Calculated properties

With PBEsol, we obtain for ordered LaRuGe0.5Si0.5 (P4mm, no. 99) (at a pressure of 8 GPa) (remark: without LO-TO splitting) a highest-frequency Γ mode without LO–TO splitting of 375 cm-1.
With r2SCAN, we obtain for Zr2Te3SeCl4 (Cm) (+4.5% shear strain between [100] and [010]) (remark: without LO-TO splitting) a highest-frequency Γ mode without LO–TO splitting of 281 cm-1.
Calculations on Mg2Zr2Li (I4/mmm, no. 139) with PET-OMat-S (machine-learned potential) (remark: doubtful: it relaxed to a cell whose proportions differ from the given one's by over 8%; without LO-TO splitting) yield a highest-frequency Γ mode without LO–TO splitting of 405 cm-1.
Calculations on matlockite-type BaFCl ([001]–[110] shear strain: +2.4%) with PET-MAD-S 1.6 (machine-learned potential) (remark: without LO-TO splitting) yield a highest-frequency Γ mode without LO–TO splitting of 277 cm-1.